Cr5SBr8 (space group C2/m), element: Cr / r2SCAN+U+V / mean U by linear response in r2SCAN: 5.31 eV / mean V to the ligands by linear response in r2SCAN: 0.19 eV
Cs2VF4 (space group I4/mmm) / r2SCAN+U / volume: 19.2 Å³/atom
CsAgCl2 (space group Cccm) / DFT-r2SCAN / electronic permittivity by r2SCAN: 2.87
neodymium manganite (space group Pnma) / r2SCAN+U+rVV10 (remark: 4f moments left out; the magnetic order is undecided) / net moment: 0.80 μB/atom
KCrIr3P4 (space group P2) / DFT-r2SCAN / volume: 23.0 Å³/atom
LiNiN (space group P-6m2) / DFT-r2SCAN / cohesive energy: 3.75 eV/atom
BaCoMnOS2 (space group P21/m) / DFT-HSE06 / largest atomic moment: 3.82 μB / magnetisation: 0.00 T / lead of parallel spins over the best other order: -126 meV per magnetic atom
As2TeSe2 (space group R3m) / DFT-HSE06 / computed band gap: 0.86 eV; vs experiment: As2TeSe2 (amorphous): optical gap 1.01 eV (optical absorption edge)
K2PdAs2 (space group Cmcm) / DFT-r2SCAN / volume: 26.8 Å³/atom
LaCrS3 (space group Pnma) / r2SCAN+rVV10 / computed band gap: 0.65 eV
tetragonal potassium antimony hexafluoride (space group P42/mcm) / DD-r2SCANH with spin-orbit coupling / excess of the least direct gap over the band gap by DD-r2SCANH: 0.00 eV
P2O2F4 (space group Cm) / r2SCAN+D4 / computed band gap: 5.71 eV
CrTi2O5 (space group Pmma) / r2SCAN+U / computed least direct gap: 1.16 eV
CaY2ThTe6 (space group Fdd2) / DFT-HSE06 / computed band gap: 1.48 eV
FeAsO4 (space group I41md) / DFT-HSE06 / computed band gap: 2.09 eV
RbVF3 (space group P63/mmc) / r2SCAN+U / energy of formation: -3.04 eV/atom
KPdAs3 (space group Cmcm) / HSEsol / volume: 32.6 Å³/atom
CsW2ReSe3 (space group P21/m) / DFT-PBE / density: 8.11 g/cm³ / cohesive energy: 5.20 eV/atom / states at Fermi level: 0.70 per eV per atom
bismuth sesquioxide (space group C2/c) / DFT-PBE / density: 8.87 g/cm³ / energy above competing phases: 40 meV/atom / cohesive energy: 4.04 eV/atom; vs experiment: Bi2O3 (P21/c): cohesive energy 1735.6 kJ/mol, or 3.5977 eV per atom (298 K, enthalpy of atomisation at 298.15 K); Bi2O3 (α, P21/c): density 9.2 g/cm³ (directly measured density)
NaSbSe2 (space group Cc) / DFT-r2SCAN / electronic permittivity by r2SCAN: 8.01
TbAgIn (space group P63/mmc) / a learned potential, on a structure that the potential relaxed and DFT didn't / volume by a learned potential, on a structure that it relaxed and DFT didn't: 22.88 Å³ per atom / formation energy by a learned potential, on a structure that it relaxed and DFT didn't: -0.436 eV per atom / energy above rivals by a learned potential, on a structure that it relaxed and DFT didn't: 17 meV per atom
YPt2Ga (space group Pnma) / DFT-PBE / shear modulus: 41.5 GPa / Young's modulus: 112 GPa
KRuF4 (space group P21/c) / DFT-r2SCAN / volume: 14.4 Å³/atom
BeAl2SiAs4 (space group I-42m) / DFT-HSE06 / computed least direct gap: 1.79 eV
ordered CsI0.25Br0.75 (space group Pm-3m) / rev-vdW-DF2 / density: 3.73 g/cm³ / energy above competing phases: 36 meV/atom
HgSc2Se4 (space group P-1) / DFT-HSE06 / computed least direct gap: 1.94 eV
Y2Au (space group Pnma) / DFT-r2SCAN / energy of formation: -0.71 eV/atom
beta-cadmium dihydroxide / r2SCAN+D4 / density: 4.97 g/cm³ / energy above competing phases: -24 meV/atom; vs experiment: density 4.79 g/cm³ (hexagonal)
RbVMoBr6 (space group P3m1) / r2SCAN+U+rVV10 / net moment: 0.00 μB/atom
Heusler Co2FeSn / DFT-PBE / volume: 13.5 Å³/atom
K3ScO2I2 (space group P-1) / DFT-r2SCAN / energy of formation: -2.30 eV/atom
KCuBe2As2 (space group R-3m) / HSE06+D3 / computed least direct gap: 1.67 eV / density: 4.45 g/cm³ / energy above competing phases: 84 meV/atom